DFT results

| Crystal | Space group | System | Method | Result |
|---|---|---|---|---|
| PtSi₂O₄ | P2₁/c, #14 | [100] axis strained uniaxially by -2% | rev-vdW-DF2 | conduction-band effective mass 0.66 m_0 |
| cobalt digermanide (CoGe₂) | C2/m, #12 | - | r²SCAN | electronic DOS in a window of about ±0.2 eV centered on the Fermi energy 0.459 states/eV per atom; VRH shear modulus G 66.41 GPa; E_Hill 171.6 GPa; Poisson's ratio (Voigt–Reuss–Hill average) 0.292; longitudinal wave speed c_L in a polycrystal 5.340 km/s; transverse wave speed c_T in a polycrystalline solid 2.895 km/s |